1. OH-covered SiO₂ (101) surface (α-cristobalite model) with 4.9 (Si-O)3Si-OH groups per nm², etch step (*CH2)2(*O)SiF + H(g) → (*CH2)(*O)SiF• + *CH3 (H• breaking the Si-C back bond, from the C side; CH2 in place of two of the site's O neighbours), 1.63 nm² cell: transition-state theory on RPBE//r2SCAN+rVV10 (remark: r2SCAN+rVV10 missed its lab check on barriers; semilocal DFT tends to lower or remove radicals' barriers) log10 of the rate per empty site in s⁻¹ for gas-phase reactant at 1 Torr crossing the barrier at 25 °C -16.7, log10 of the rate per empty site in s⁻¹ for gas-phase reactant at 1 Torr crossing the barrier at 250 °C -7.3, log10 of the rate per empty site in s⁻¹ for gas-phase reactant at 1 Torr crossing the barrier at 600 °C -2.4
2. Si(001)-(2×1):Cl at an in-plane strain of −3.0%, reaction SiCl2(g) + Cl* → SiCl3* (insertion in a surface bond) at a surface Si atom, 2.22 nm² cell: transition-state theory on ωB97M-V//r2SCAN+rVV10 with a CCSD(T) cluster correction (remark: not checked against measurements) base-10 logarithm of the per-site rate (s⁻¹, per free site) of barrier crossing from the gas at 1 Torr and 400 °C -2.2, base-10 logarithm of the per-site rate (s⁻¹, per free site) of barrier crossing from the gas at 1 Torr and 600 °C -1.4, base-10 logarithm of the per-site rate (s⁻¹, per free site) of barrier crossing from the gas at 1 Torr and 800 °C -0.8, base-10 logarithm of the per-site rate (s⁻¹, per free site) of barrier crossing from the gas at 1 Torr and 1000 °C -0.4, lg(k/s⁻¹), adsorbed state → TS, at 400 °C 6.6, lg(k/s⁻¹), adsorbed state → TS, at 600 °C 7.7
3. Si0.5Ge0.5(100)-(2×1), with one H on each dimer atom, etch step (*Ge)2(*SiH)Ge(OH) + H2O(g) → (*Ge)(*SiH)Ge(OH)2 + *GeH (H2O breaking the Ge-Ge back bond), 1.22 nm² cell: transition-state theory on HSE06-D3(BJ)//r2SCAN+rVV10 with a ωB97M-V cluster correction (remark: r2SCAN+rVV10 missed its lab check on barriers; one random arrangement of the alloy) log10 reaction rate (s⁻¹ per free site, from gas, 1 Torr, 25 °C) -19.7, log10 reaction rate (s⁻¹ per free site, from gas, 1 Torr, 250 °C) -10.6, log10 reaction rate (s⁻¹ per free site, from gas, 1 Torr, 600 °C) -5.6, log₁₀[k(25 °C)/s⁻¹] for reaction from the adsorbed complex -17.3, log₁₀[k(250 °C)/s⁻¹] for reaction from the adsorbed complex -5.3, log₁₀[k(600 °C)/s⁻¹] for reaction from the adsorbed complex 1.1
4. clean Ge(001)-(2×1) surface, ε_xx = ε_yy = −3.0%, reaction AsH3(g) → AsH2* + H* (dissociative adsorption) at the two atoms of one dimer (bare Ge and bare Ge), 2.41 nm² cell: transition-state theory on RPBE//r2SCAN+rVV10 (remark: r2SCAN+rVV10 missed its lab check on barriers) base-10 logarithm of the per-site rate (s⁻¹, per free site) of barrier crossing from the gas at 1 Torr and 300 °C -3.1, base-10 logarithm of the per-site rate (s⁻¹, per free site) of barrier crossing from the gas at 1 Torr and 400 °C -2.3, base-10 logarithm of the per-site rate (s⁻¹, per free site) of barrier crossing from the gas at 1 Torr and 500 °C -1.7
5. otherwise H-covered 4H-SiC(0001) with bilayer steps, reaction H(g) + CH3* → CH2* + H2(g) (abstraction by a radical) at a surface C atom at a step's edge, a neighbouring C bears H, 2.62 nm² cell: transition-state theory on r2SCAN+rVV10 (remark: this method missed its lab check on barriers) base-10 logarithm of the per-site rate (s⁻¹, per free site) of barrier crossing from the gas at 1 Torr and 1100 °C 5.1, base-10 logarithm of the per-site rate (s⁻¹, per free site) of barrier crossing from the gas at 1 Torr and 1350 °C 5.2, base-10 logarithm of the per-site rate (s⁻¹, per free site) of barrier crossing from the gas at 1 Torr and 1600 °C 5.2
6. adsorbate-free m-HfO₂(1̄11), etch step CH3Cl(g) → CH3 (on 1 O) + Cl (on 1 Hf) (CH3Cl breaking its C-Cl bond), 1.31 nm² cell: transition-state theory on ωB97M-V//r2SCAN+rVV10 (remark: not checked against measurements) log10 of the rate per empty site in s⁻¹ for gas-phase reactant at 1 Torr crossing the barrier at 250 °C -5.4, log10 of the rate per empty site in s⁻¹ for gas-phase reactant at 1 Torr crossing the barrier at 600 °C -2.4, log10 of the rate coefficient in s⁻¹ for crossing the activation barrier from the adsorbed state, 25 °C -12.0, log10 of the rate coefficient in s⁻¹ for crossing the activation barrier from the adsorbed state, 250 °C -1.4, log10 of the rate coefficient in s⁻¹ for crossing the activation barrier from the adsorbed state, 600 °C 4.2